First-principles data

Crystal & Symmetry & System & Method & Remark & Result & measured \\
\hline
TaAlO4 & P-4m2, no. 115 & - & r²SCAN & doubtful & hole effective mass mh* harmonically averaged over directions 1.032 m₀ & - \\
VAl3N & Pm-3m & - & SevenNet-l3i5 (machine-learned potential) & - & Hill-averaged shear modulus GH 29.18 GPa; Hill-averaged Young's modulus 79.35 GPa; elastic stiffness constant C11 119.2 GPa; elastic stiffness constant C12 81.82 GPa; elastic stiffness constant C44 39.35 GPa; Poisson's ratio (Voigt–Reuss–Hill average) 0.360 & - \\
Mo2S2SeTe & P3m1, no. 156 & - & DFT-LDA & - & atomic volume 19.4 Å3/atom & - \\
GeSe & - & freestanding sheet, biaxial strain ε∥ = +1.5% & GGA-PBEsol & - & nearest-neighbor distance averaged over all atoms 2.501 Å; vertical distance between the top and bottom atoms 2.618 Å; smallest first-neighbour distance of germanium 2.501 Å; longest Ge–X distance (X = first-shell neighbor) 2.679 Å & - \\
SnTiBa2O6 & Fm-3m, no. 225 & - & PBE0 & - & theoretical lowest direct bandgap 5.359 eV & - \\
CoS2 & Pa-3 & - & DFT-LDA & - & density of states within about 0.4 eV of the Fermi energy 0.773 states/eV per atom; maximum site-projected spin moment 0.000 Bohr magnetons & ordered moment = 0.882 μB (pyrite type, single crystal, for Co, 20 K, unpolarised neutron diffraction) \\
MnNbZr & Imma, no. 74 & -0.8% strain applied along the [001] axis & SevenNet-0 (machine-learned potential) & doubtful: it relaxed to a cell whose proportions differ from the given one's by over 8% & atomic volume 17.2 Å3/atom & - \\
CdZn2Mg3Se6 & P31m, no. 157 & - & GGA-PBE & - & hole effective mass mh* harmonically averaged over directions 0.336 m₀ & - \\
AuAg3I4 & P3m1, no. 156 & -0.5% isotropic strain within the (0001) plane & PET-OMAD-S+D3(BJ) (machine-learned potential) & - & atomic volume 28.0 Å3/atom & - \\
AlB5N6 & P-62m, no. 189 & - & HSE06@PBE & - & theoretical lowest direct bandgap 5.235 eV & - \\
MnCoY2O6 & P-6m2, no. 187 & - & MACE-MPA-0 (machine-learned potential) & - & K0 145 GPa & - \\
W3S4Se2 & - & freestanding sheet, biaxial strain ε∥ = +1.5% & PW91 & doubtful & EA 3.67 eV & - \\